Crystal & Case & Method & Remark & Result \\
\hline
amorphous 2:3:1 indium-gallium-zinc oxide & In atom (bonded to 4 O; to 5 O without the defect; 3.79 Å from the defect) at an O vacancy holding one H (charge +1; as H on metal; the missing O was bonded to 1 In, 1 Ga and 2 Zn; nearest metals Zn at 1.9 Å, Zn at 2.0 Å, Ga at 2.1 Å, In at 2.4 Å and In at 3.3 Å) & DFT (r2SCAN) & such values missed their lab check, which had only other elements; a learned potential made the glass & indium-115 quadrupolar coupling C_Q 597 MHz; EFG asymmetry parameter η 0.18 \\
amorphous In-Ga-Zn oxide (In:Ga:Zn = 3:2:1) & In atom (bonded to 6 O at 2.09 to 2.57 Å), defect-free, quenched sample 8 & DFT (r2SCAN) & such values missed their lab check, which had only other elements; a learned potential made the glass & indium-115 quadrupolar coupling C_Q -198 MHz; EFG asymmetry parameter η 0.60 \\
a-InZnO (In:Zn = 5:1) & In atom (neighbours O at 2.07, 2.10, 2.12, 2.14 and 2.19 Å; nearest metal In at 3.14 Å; 2.56 Å from the defect) at interstitial H (charge +1; as a hydroxyl; nearest metals Zn at 2.5 Å, In at 2.6 Å, In at 2.6 Å, In at 3.0 Å and Zn at 3.2 Å) & LAK on r²SCAN geometries & such values missed their lab check, which had only other elements; a learned potential made the glass & indium-115 quadrupolar coupling C_Q -218 MHz; EFG asymmetry parameter η 0.32 \\
a-InGaO (In:Ga = 2:1) & In atom (bonded to 6 O at 2.16 to 2.39 Å), defect-free, melt-quenched sample 8 & DFT (r2SCAN) & such values missed their lab check, which had only other elements; a learned potential made the glass & indium-115 quadrupolar coupling C_Q 187 MHz; EFG asymmetry parameter η 0.13 \\
a-InZnO (In:Zn = 1:1) & In atom (bonded to 5 O at 2.05 to 2.32 Å), defect-free, melt-quenched sample 6 & HSE06 on r²SCAN geometries & such values missed their lab check, which had only other elements; a learned potential made the glass & indium-115 quadrupolar coupling C_Q 255 MHz \\
a-InGaO (In:Ga = 3:1) & In atom (bonded to 6 O at 2.06 to 2.59 Å), defect-free, melt-quenched sample 7 & HSE06 on r²SCAN geometries & such values missed their lab check, which had only other elements; a learned potential made the glass & indium-115 quadrupolar coupling C_Q -257 MHz \\
a-InGaO (In:Ga = 1:5) & In atom (bonded to 5 O; 2.61 Å from the defect) at an O vacancy holding two H (charge +2; as one H on metal and a hydroxyl; the missing O was bonded to 3 Ga; nearest metals Ga at 1.9 Å, Ga at 1.9 Å, Ga at 3.1 Å, Ga at 3.8 Å and Ga at 3.9 Å) & LAK on r²SCAN geometries & such values missed their lab check, which had only other elements; a learned potential made the glass & indium-115 quadrupolar coupling C_Q -231 MHz \\
a-InGaO (In:Ga = 1:2) & In atom (bonded to 5 O and 1 H; to 5 O without the defect; 1.94 Å from the defect) at an O vacancy holding one H (charge -1; as H on metal; the missing O was bonded to 2 Ga; nearest metals Ga at 1.4 Å, Ga at 1.7 Å, Ga at 2.6 Å, In at 2.9 Å and In at 3.5 Å) & HSE06 on r²SCAN geometries & such values missed their lab check, which had only other elements; a learned potential made the glass; metals trap two of the electrons, and in HSE06 such forms are almost never as stable as charge +1 & indium-115 quadrupolar coupling C_Q -218 MHz \\